LDA gives Y₃Cu₂Ga₉ [No. 12] a DOS within ~0.4 eV of EF of 0.344 states/eV per atom.
HSE06 predicts that CoNiPt2 [P-1] has a DOS within ~0.4 eV of EF of 0.282 states/eV per atom, a spin polarization P close to the Fermi level of -16.28 % and a largest single-site spin moment (m_max) of 2.320 μB.
HSEsol gives neutral He at an interstitial site in RuAgO₄ [No. 15] (24-atom cell) a DOS within ~0.4 eV of EF of 0.255 states/eV per atom.
r2SCAN predicts that substitutional Ni on the Co site (8-fold site) in Co₄Ga₃Ge [No. 123] (1 in 16) has a DOS within ~0.4 eV of EF of 0.404 states/eV per atom, a total magnetization of the cell of 9.909 μB and a largest single-site spin moment (m_max) of 0.858 μB.
HISS predicts that substitutional Ru on the Pd site (site 2 of 2) in alpha-NbPd₃ (1 in 27) has a DOS within ~0.4 eV of EF of 0.329 states/eV per atom.
r²SCAN+D3(BJ)-ATM predicts that neutral C at an interstitial site in ScCu₅Ga₇ [No. 5] (26-atom cell) has a DOS within ~0.4 eV of EF of 0.251 states/eV per atom.
rSCAN predicts that Mg₂La [No. 194] has a DOS within ~0.4 eV of EF of 0.974 states/eV per atom.
BEEF-vdW gives MgNi₃PdAg₄ [No. 44] a DOS within ~0.4 eV of EF of 1.019 states/eV per atom, a spin polarization P close to the Fermi level of -27.24 %, a largest single-site spin moment (m_max) of 0.271 μB and an enthalpy of mixing ΔH_mix from the I4/mmm end members MgPd₄Ag₄ and MgNi₄Ag₄ of 10.75 meV per atom.
HSE06 predicts that a neutral H interstitial in ScCoP [Pnma] (24-atom cell) has a DOS within ~0.4 eV of EF of 0.431 states/eV per atom.
r2SCAN gives RhGaSb [No. 216] a DOS within ~0.4 eV of EF of 0.378 states/eV per atom.
LAK predicts that the neutral Pt vacancy in MgPtSn [No. 216] (24-atom cell) has a DOS within ~0.4 eV of EF of 0.417 states/eV per atom.
PBEsol gives the neutral Co vacancy in Fe₂CoGe [No. 123] (32-atom cell) a DOS within ~0.4 eV of EF of 0.945 states/eV per atom, a spin polarization P close to the Fermi level of -47.60 %, a total magnetization of the cell of 40.02 μB and a largest single-site spin moment (m_max) of 2.241 μB.
rev-vdW-DF2 predicts that substitutional Cd on the Ca site in Ca₆YSe₈ [No. 139] (1 in 12) has a DOS within ~0.4 eV of EF of 0.407 states/eV per atom.
r2SCAN predicts that a neutral H interstitial in Ca6MoO8 [Fm-3m] (30-atom cell) has a DOS within ~0.4 eV of EF of 0.078 states/eV per atom, a spin polarization P close to the Fermi level of 99.91 %, a total magnetization of the cell of 5 μB and a largest single-site spin moment (m_max) of 1.758 μB.
PBEsol predicts that a neutral N vacancy (site 6 of 7) in Hf2Zr4TiN7 [Cm] (42-atom cell) has a DOS within ~0.4 eV of EF of 0.345 states/eV per atom.
HSE06 gives Pt substituting for Fe (next to 4 Al and 4 Fe) in Fe3Al [Fm-3m] (8.33% Pt) a DOS within ~0.4 eV of EF of 0.283 states/eV per atom, a spin polarization P close to the Fermi level of -13.31 %, a total magnetization of the cell of 31.22 μB and a largest single-site spin moment (m_max) of 3.157 μB.